First-principles data

| Compound | Symmetry | System | Functional | Result | observed |
|---|---|---|---|---|---|
| Ag3SbS3 | P21/c | - | r2SCAN+rVV10 | density 5.99 g/cm³; energy above competing phases -12 meV/atom; cohesive energy 3.27 eV/atom | density = 5.97 g/cm³ (pyrostilpnite, X-ray cell) |
| Ag2MgSiSe4 | Pc | (101) surface | r2SCAN+rVV10 | surface energy 0.48 J/m² | - |